First-principles data

Cr2 Ga3 Zn9 in P-3m1
functional: r2SCAN meta-GGA
mean Bader charge on chromium atoms: 0.50 e
mean Bader charge on zinc atoms: -0.05 e
mean Bader charge on gallium atoms: -0.18 e

B3 O5 Tl1 in C2/c
functional: r2SCAN meta-GGA
mean Bader charge on thallium atoms: 0.82 e
mean Bader charge on boron atoms: 2.44 e
mean Bader charge on oxygen atoms: -1.63 e

Ba3 Cd1 O9 Ta2 in P-3m1
functional: r2SCAN meta-GGA
mean Bader charge on barium atoms: 1.60 e
mean Bader charge on cadmium atoms: 1.35 e
mean Bader charge on tantalum atoms: 2.96 e
mean Bader charge on oxygen atoms: -1.34 e

Cu2 Ir2 Zn3 in P-1
functional: r2SCAN meta-GGA
mean Bader charge on iridium atoms: -0.75 e
mean Bader charge on copper atoms: 0.09 e
mean Bader charge on zinc atoms: 0.44 e

Cl3 Mg1 Na1 in R-3
functional: r2SCAN meta-GGA
mean Bader charge on sodium atoms: 0.89 e
mean Bader charge on magnesium atoms: 1.74 e
mean Bader charge on chlorine atoms: -0.88 e

Ca1 Pd2 Y1 in P4/mmm
functional: r2SCAN meta-GGA
mean Bader charge on calcium atoms: 1.33 e
mean Bader charge on yttrium atoms: 1.64 e
mean Bader charge on palladium atoms: -1.48 e

Br1 P1 Sr1 Zn1 in R-3m
functional: r²SCAN+rVV10
mean Bader charge on strontium atoms: 1.49 e
mean Bader charge on zinc atoms: 0.63 e
mean Bader charge on phosphorus atoms: -1.35 e
mean Bader charge on bromine atoms: -0.77 e

Al3 Ni2 Sr1 in Cmcm
functional: r2SCAN meta-GGA
mean Bader charge on strontium atoms: 1.26 e
mean Bader charge on nickel atoms: -2.23 e
mean Bader charge on aluminum atoms: 1.07 e

Ca1 Ga1 Rh2 Si1 in P4/nmm
functional: r2SCAN meta-GGA
mean Bader charge on calcium atoms: 1.43 e
mean Bader charge on rhodium atoms: -1.16 e
mean Bader charge on gallium atoms: 0.26 e
mean Bader charge on silicon atoms: 0.63 e

La3 Sn3 Y2 in P63/mcm
functional: r2SCAN meta-GGA
mean Bader charge on lanthanum atoms: 1.15 e
mean Bader charge on yttrium atoms: 1.43 e
mean Bader charge on tin atoms: -2.08 e

Mn1 O6 Sb1 Sr1 in P312
functional: r²SCAN+U
mean Bader charge on strontium atoms: 1.71 e
mean Bader charge on manganese atoms: 2.04 e
mean Bader charge on antimony atoms: 3.05 e
mean Bader charge on oxygen atoms: -1.13 e

K1 S4 Sb1 Sr1 in P21/m
functional: r²SCAN+rVV10
mean Bader charge on potassium atoms: 0.85 e
mean Bader charge on strontium atoms: 1.57 e
mean Bader charge on antimony atoms: 1.63 e
mean Bader charge on sulfur atoms: -1.01 e

Ba5 N6 Si2 in C2/m
functional: r2SCAN meta-GGA
mean Bader charge on barium atoms: 1.37 e
mean Bader charge on silicon atoms: 3.04 e
mean Bader charge on nitrogen atoms: -2.16 e

Eu2 O8 S1 V1 in I-4m2
functional: r2SCAN meta-GGA
mean Bader charge on europium atoms: 1.99 e
mean Bader charge on vanadium atoms: 2.26 e
mean Bader charge on sulfur atoms: 4.09 e
mean Bader charge on oxygen atoms: -1.29 e

ordered Mg0.75Zn0.25O in R-3m
functional: r2SCAN meta-GGA
mean Bader charge on magnesium atoms: 1.74 e
mean Bader charge on zinc atoms: 1.32 e
mean Bader charge on oxygen atoms: -1.64 e

ordered Rb0.25K0.75H in I4/mmm
functional: r2SCAN meta-GGA
mean Bader charge on rubidium atoms: 0.76 e
mean Bader charge on potassium atoms: 0.79 e
mean Bader charge on hydrogen atoms: -0.78 e

Pd2GaTe3 in P-3m1
functional: r²SCAN+rVV10
mean Bader charge on palladium atoms: -0.29 e
mean Bader charge on gallium atoms: 0.48 e
mean Bader charge on tellurium atoms: 0.03 e

Al1 Ba2 S6 Ta1 in R-3m
functional: r2SCAN meta-GGA
mean Bader charge on barium atoms: 1.56 e
mean Bader charge on aluminum atoms: 2.39 e
mean Bader charge on tantalum atoms: 2.23 e
mean Bader charge on sulfur atoms: -1.29 e

Cs2 F7 Fe2 O8 P3 in Aea2
functional: r²SCAN+U
mean Bader charge on cesium atoms: 0.94 e
mean Bader charge on iron atoms: 2.11 e
mean Bader charge on phosphorus atoms: 3.91 e
mean Bader charge on oxygen atoms: -1.52 e
mean Bader charge on fluorine atoms: -0.81 e

Ca3 Si1 Zn3 in C2/m
functional: r2SCAN meta-GGA
mean Bader charge on calcium atoms: 1.32 e
mean Bader charge on zinc atoms: -0.92 e
mean Bader charge on silicon atoms: -1.22 e

O12 P2 S1 Sn2 in Cc
functional: r2SCAN meta-GGA
mean Bader charge on tin atoms: 2.80 e
mean Bader charge on phosphorus atoms: 3.93 e
mean Bader charge on sulfur atoms: 4.17 e
mean Bader charge on oxygen atoms: -1.47 e

Ac2 La1 Rb3 S6 in C2/m
functional: r²SCAN+rVV10
mean Bader charge on rubidium atoms: 0.80 e
mean Bader charge on lanthanum atoms: 1.94 e
mean Bader charge on actinium atoms: 2.06 e
mean Bader charge on sulfur atoms: -1.41 e

BNH2Br2 in Cmc21
functional: r²SCAN+rVV10
mean Bader charge on boron atoms: 1.95 e
mean Bader charge on nitrogen atoms: -1.68 e
mean Bader charge on hydrogen atoms: 0.45 e
mean Bader charge on bromine atoms: -0.59 e

Co1 Ge1 La2 O6 in P21/c
functional: r²SCAN+U
mean Bader charge on lanthanum atoms: 2.16 e
mean Bader charge on cobalt atoms: 1.40 e
mean Bader charge on germanium atoms: 2.51 e
mean Bader charge on oxygen atoms: -1.37 e